1. BaSr4Ca4 [I4/mmm], neutral Ba-on-Ca antisite, 27-atom cell, from the pure elements: HSE06 (remark: doubtful: it includes the strain energy of another functional's geometry) defect formation energy 0.2 eV
2. Ga6P3AsSb2 [P3m1], neutral V_{Sb} defect (site 2 of 2), 36 atoms per supercell, pure elements as reference: PBEsol+D3(BJ) (remark: doubtful: it includes the strain energy of another functional's geometry) defect formation energy 2.0 eV
3. CaAuAl4Ge2 [R-3m], neutral Ge-on-Au antisite, 32-atom cell, from the pure elements: SevenNet-0 (machine-learned potential) defect formation energy 1.6 eV
4. Li3BaTa4O12 [Im-3], neutral Ta_{Li} defect, 40 atoms per supercell, pure elements as reference: r²SCAN defect formation energy 5.0 eV
5. Pb5SnS5Se [Pm], neutral Se_{S} defect (site 5 of 5), 24 atoms per supercell, pure elements as reference: PET-OMAD-S (machine-learned potential) defect formation energy 0.1 eV
6. Cs2PdH2 [I4/mmm], neutral V_{Cs} defect, 25 atoms per supercell, pure elements as reference: MACE-MPA-0 (machine-learned potential) defect formation energy 0.9 eV
7. CsKNa2Te2 [P4mm], neutral K interstitial, 24-atom cell, from the pure elements: vdW-DF2 (remark: doubtful: it includes the strain energy of another functional's geometry) defect formation energy 1.6 eV
8. Au2CuSn4 [C2/m], neutral Sn_{i} defect, 28 atoms per supercell, pure elements as reference: PET-OMat-S (machine-learned potential) defect formation energy 1.0 eV
9. Sc4Rh2PdZn [R-3m], neutral V_{Zn} defect, 32 atoms per supercell, pure elements as reference: r2SCAN+SOC (remark: doubtful: it includes the strain energy of another functional's geometry) defect formation energy 0.8 eV
10. MgLa2Au3Ga4 [P-4m2], neutral V_{Ga} defect (site 3 of 3), 30 atoms per supercell, pure elements as reference: BEEF-vdW (remark: doubtful: it includes the strain energy of another functional's geometry) defect formation energy 1.0 eV
11. GaGeSb [R-3m], neutral Ga_{Sb} defect, 24 atoms per supercell, pure elements as reference: PBEsol defect formation energy 0.7 eV
12. PtS [P42/mmc], neutral Pt vacancy, under +1.5% of biaxial strain in the (001) plane, 32-atom cell, Pt-rich: PET-OMAD-S (machine-learned potential) defect formation energy 1.7 eV